{"formula": "Fe5Rh", "sg": "C2/m", "xc": "r2SCAN", "shear modulus [GPa]": 87.4, "Young modulus [GPa]": 228, "Poisson's ratio σ": 0.30, "D_calc [g/cm³]": 8.61, "bulk modulus −V(∂P/∂V) [GPa]": 192, "universal anisotropy": 0.66}